DFT results

Compound, Symmetry, System, Method, Calculated E_gap [eV]
Y2O2Se, P-3m1, +1.2% biaxial strain in the (0001) plane, DFT-HSE06, 3.31
ZrSnPt3Se10, #156, 1.5 GPa, HSE06+D3(BJ), 0.00
ordered MgTe0.75Se0.25, #221, -, r2SCAN-L, 0.85
BaMg2As2, #164, in the BaMg2P2 lattice, DFT-HSE06, 1.63